Computed values

otherwise H-covered Si(111), reaction Si3H8(g) → Si2H5* + SiH3* (dissociative adsorption) at two neighbouring top atoms (bare Si and bare Si), 1.15 nm² cell | RPBE//r²SCAN+rVV10 (remark: not checked against measurements) | energy of adsorption before reaction, with negative values for bound states 0.16 eV | energy of reaction, from isolated reactants to product -1.93 eV
HfZrO4 (Pc), La on Zr's site next to Ta on Hf's site, polar orthorhombic phase, Hf and Zr in alternate (001) planes, charge 0 | r²SCAN | net atomic charge from Bader analysis for one O atom 3.1 Å from the center of the defect -1.32 e | net atomic charge from Bader analysis for one O atom 3.2 Å from the center of the defect -1.34 e | net atomic charge from Bader analysis for one O atom 3.4 Å from the center of the defect -1.34 e | net atomic charge from Bader analysis for one O atom 3.5 Å from the center of the defect -1.30 e | net atomic charge from Bader analysis for one O atom 3.7 Å from the center of the defect -1.33 e | net atomic charge from Bader analysis for one O atom 3.8 Å from the center of the defect -1.30 e
O loss from MoO2Br2* to give MoOBr2* and O* on the Si-terminated (110) facet of Mo3Si already carrying 7.4 Br adatoms per nm², 1.35 nm² surface supercell | rev-vdW-DF2 (remark: this method missed its lab check on clean surfaces' barriers; the layer rearranges into a higher form than its reference, and a lower one may exist; any barrier to entering the layer is left out; no saddle, and the path may rise further) | barrier along the proposed path, relative to the gas-phase reactant 0.27 eV
AlSb (F-43m), in tension along [111], other stresses relaxed | r²SCAN (remark: not checked against measurements) | engineering tensile strain at peak stress 17.5 %
the reaction SiHCl3* → SiHCl2* + Cl* on Si-terminated NbSi2(10-12) precovered with 13.7 Si per nm², 1.53 nm² cell | harmonic transition-state theory on optB88-vdW//rev-vdW-DF2 (remark: the same calculation in rev-vdW-DF2 missed its lab check on clean surfaces' barriers; the surface itself rearranges; the layer has a lower arrangement that the search missed) | log10 of the reverse rate constant in s⁻¹ at 300 °C, per site at unit coverages -4.8
an In vacancy near the interface of Al2O3 on In-terminated InP(001), 1.2 Å into the InP from interface 1, the upper cation-terminated (001) face of InP against Al2O3, at a site bonded to 2 O + 2 P | HSE (remark: one site in one model; the defect moves or rebonds away from this site; includes a wider rearrangement of the stack; not converged with the cell's size; a charge may be bound only by the small cell; this method missed its lab check) | (+3/+1) charge transition level above the VBM of InP 0.46 eV | E_CBM(InP) − ε(+3/+1) 0.86 eV | thermodynamic charge-state transition energy (+3/+1) measured from the valence band top of amorphous Al2O3 2.19 eV | conduction band minimum of amorphous Al2O3 minus the (+3/+1) charge transition level 3.25 eV
tetragonal MgF2, Mn atom occupying a Mg lattice site | HSE (remark: this method missed its lab check) | maximum stable charge state, q_max 2 e | lowest stable charge state q 0.00 e
amorphous Ga-Zn oxide (Ga:Zn = 5:1), Ga atom (neighbours O at 1.87, 1.89, 1.99, 2.04 and 2.09 Å; nearest metal Ga at 2.80 Å; 2.22 Å from the defect) at an O vacancy holding two H (charge +1; as two H on metals; the missing O was bonded to 2 Ga and 1 Zn; nearest metals Ga at 1.8 Å, Ga at 2.2 Å, Zn at 2.3 Å, Ga at 2.9 Å and Ga at 3.2 Å) | LAK on r²SCAN geometries (remark: a learned potential made the glass; the structure isn't a minimum in HSE06; the isotropic part lacks core polarization; this form is never the stable one in HSE06) | isotropic hyperfine parameter for ⁶⁹Ga -16.6 MHz | smallest-magnitude principal value of the ⁶⁹Ga hyperfine tensor -13.3 MHz | intermediate-magnitude principal component of the gallium-69 hyperfine interaction -17.7 MHz | largest-magnitude ⁶⁹Ga A-tensor principal component -18.7 MHz
beta-Si3N4, complex of a Ti atom occupying a Si lattice site and a C atom occupying a Si lattice site, charge +1, spin 1/2, about C1 symmetry, nucleus: Ti with 4 N at 1.85 to 1.97 Å, part of the defect, 3.33 Å from the atom with the most spin | HSE | atomic spin population (Voronoi partitioning) -0.003 electrons | d contribution to the site's PAW-sphere spin magnetisation -0.002 electrons
gaseous SiF4(NMe3), name: tetrafluoro(trimethylamine)silicon | G0W0@ωB97X-D3(BJ)//ωB97X-D3(BJ) | binding energy of occupied level 7 counted down from the HOMO, degenerate levels counted once 15.8 eV | binding energy of occupied level 8 counted down from the HOMO, degenerate levels counted once 16.2 eV | binding energy of occupied level 9 counted down from the HOMO, degenerate levels counted once 17.3 eV | binding energy of occupied level 10 counted down from the HOMO, degenerate levels counted once 17.7 eV | binding energy of occupied level 11 counted down from the HOMO, degenerate levels counted once 18.3 eV | binding energy of occupied level 12 counted down from the HOMO, degenerate levels counted once 19.6 eV
hydroxylated monoclinic HfO2(-111) surface (2.3 terminal OH/nm², 2.3 bridging OH/nm²), C atom (in C3NiO3; bonded to O and Ni; one of 2 alike) of the adsorbed product of the step Ni(CO)4 → Ni(CO)3* + CO, coverage = 0.76/nm2 | PBEsol ΔSCF on r²SCAN+rVV10 geometries (remark: its lab check passed, but had no case like this; the product may have lower forms; less sure, as electrons probably drifted into a level that the hole pulls down) | C 1s binding energy (referenced to the vacuum level of the adsorbate-free surface, calibrated to one measured line) 292.36 eV
wurtzite BeO, missing Be atom, μ_tot(q = +1) = 3 μB, μ_tot(q = 0) = 2 μB | r²SCAN (remark: such values missed their lab check) | relaxation energy in charge state +1, from the equilibrium geometry of charge state 0 0.60 eV | Huang–Rhys factor for lattice relaxation after the charge-state change 0 → +1, evaluated in charge state +1 5.6 | energy of the effective phonon mode at charge +1, 1D configuration coordinate for the +1/0 transition 81 meV | relaxation energy in charge state 0, from the equilibrium geometry of charge state +1 0.66 eV | Huang–Rhys factor for lattice relaxation after the charge-state change +1 → 0, evaluated in charge state 0 6.0 | energy of the effective phonon mode at charge 0, 1D configuration coordinate for the +1/0 transition 89 meV
isolated Os adatom on clean Ta-terminated θ-TaN(0001) | rev-vdW-DF2 (remark: the same calculation in r2SCAN+rVV10 missed its lab check on metal adatoms) | energy of adsorption from the free atom (negative for stable adsorption) -8.538 eV
H_O (one H on an O site) in amorphous Ga-Sn-Zn oxide with Ga:Sn:Zn = 1:2:4, site mean, EF set to the CBM, μ values = ½E(O2) and ½E(H2) | DD-PBE0 (remark: a learned potential made the glass; not checked against measurements) | defect formation energy E^f[X^q] for q = +1 3.60 eV
cubic AlAs (F-43m, cubic), primary knock-on aluminum atom, 17.2 eV PKA bonded to 4 As, 144-atom supercell, 0 K, recoil along [1 1 0.17], 28° from the direction to a bonded neighbor, impact parameter 0.5 Å relative to the Al atom 4.0 Å ahead, single trajectory | r²SCAN molecular dynamics | time to peak potential energy 127.1 fs | distance of the primary knock-on atom (PKA) from its initial position when the potential energy is highest 4.76 Å | minimum Al–Al pair separation r_min attained in the simulation box 2.34 Å | d_min(Al–As) reached in the cell 1.69 Å | minimum As–As pair separation r_min attained in the simulation box 2.78 Å
cubic OsAl (Pm-3m, cubic), isolated [110] wire in vacuum, 1.21 nm in diameter,, 36-atom Al18Os18 repeat unit, axial transport at 300 K | PBEsol on rescaled r²SCAN geometries (remark: not checked against measurements; functionals differ widely on its moments) | ballistic electrical conductance for a chemical potential shift of -0.2 eV 6.15 G₀ | ballistic electrical conductance for a chemical potential shift of -0.1 eV 6.82 G₀ | ballistic electrical conductance for a chemical potential shift of +0.1 eV 4.76 G₀ | ballistic electrical conductance for a chemical potential shift of +0.2 eV 4.63 G₀
interstitial O in amorphous InGaZnO4 of low density (5.53 g/cm³), at a site where it rests at charge 0 as a peroxide ion, with O bonded to Zn at 1.89 Å, In at 2.10 Å, and O bonded to Ga at 1.88 Å, Zn at 2.13 Å, Fermi level at the conduction band minimum, against ½O2 | HISS (remark: a learned potential made the glass; not checked against measurements, and a related check on crystals missed; one site in one model) | defect formation energy E^f[X^q] for q = -2 -1.96 eV
the reaction CH2C(CH2)NH* → CH2C(CH2)N* + H* on Ni/Si-terminated NiSi(010) (axes b < a < c) | rev-vdW-DF2 | dTS(N-H), breaking bond 1.58 Å | absolute value of the transition-state imaginary frequency, frozen slab 1148 cm-1 | net charge on the adsorbate at the saddle point (Bader partitioning) -1.82 e | ZPE correction to the forward barrier -0.18 eV
GaF3(01-12) (5-fold-coordinated site), reaction Ga(dmae)2* + F* → Ga vacancy + GaF(dmae)2(g) (dmae = 2-dimethylaminoethoxide) at a top Ga atom (originally bonded to 5 F), surface unit cell of 2.01 nm² | RPBE//r²SCAN+rVV10 (remark: not checked against measurements; a state may be metastable) | energy cost of releasing the etch product from the surface into the gas phase 1.38 eV
silanol-terminated α-quartz SiO2(0001) slab (geminal SiOH: 9.7 nm⁻²), N atom (in C6H20AlN3; bonded to H, 2 C and Al; donating an H bond to O; N-C 1.48 to 1.49 Å, N-Al 1.98 Å) of reacted Al(NMe2)3 (turned into C6H20AlN3 (with H2 from the slab, on O)), coverage = 0.70/nm2 | r²SCAN+rVV10 (remark: other products may be lower) | bonded N–H distance 1.02 Å | hydrogen-bond distance from the donated H to the O acceptor 2.12 Å | z coordinate relative to the highest non-hydrogen atom of the slab without adsorbate 2.0 Å
bare germanium (001) wafer surface, 2×1 reconstructed, reaction H2Se(g) → SeH* + H* (dissociative adsorption) at neighbouring atoms of two dimers in one row (bare Ge and bare Ge), surface cell area 2.56 nm² | RPBE//r²SCAN+rVV10 (remark: r2SCAN+rVV10 missed its lab check on barriers) | energy barrier measured from the adsorbed state 0.09 eV | relative energy of the transition state (zero = separated reactants) -0.22 eV | Ea,rev 0.80 eV
monoclinic ZrO2 (P21/c, monoclinic), complex of a Si atom occupying a Zr lattice site and a Ga atom occupying a Zr lattice site, charge -1, C1 symmetry, atom: the defect's Si, with 4 O as neighbours | r²SCAN | largest principal self-force constant with all other atoms frozen 44.6 eV/Å² | on-site IFC (intermediate axis, other atoms fixed) 40.4 eV/Å² | smallest eigenvalue of the on-site force-constant matrix with all other atoms held fixed 29.1 eV/Å²
amorphous phase of In-Ga-Zn-O with 3:2:1 cation stoichiometry, O atom (bonded to 3 In and 1 Ga; 2.98 Å from the defect) at an O vacancy holding one H (charge -1; as H on metal; the missing O was bonded to 2 In and 1 Ga; nearest metals In at 1.9 Å, In at 2.1 Å, Ga at 2.4 Å, Ga at 3.3 Å and Ga at 3.4 Å) | LAK on r²SCAN geometries (remark: such values missed their lab check; a learned potential made the glass; it may ionize in a larger cell; metals trap two of the electrons, and in HSE06 such forms are almost never as stable as charge +1) | ¹⁷O quadrupolar coupling constant C_Q 3.07 MHz
NH3* → NH2* + H* on Mo(321) already carrying 1.2 × 10¹⁴ C6H6/cm², 1.67 nm² surface supercell | rev-vdW-DF2 (remark: not checked against measurements) | ΔE_rxn (species adsorbed separately) -1.41 eV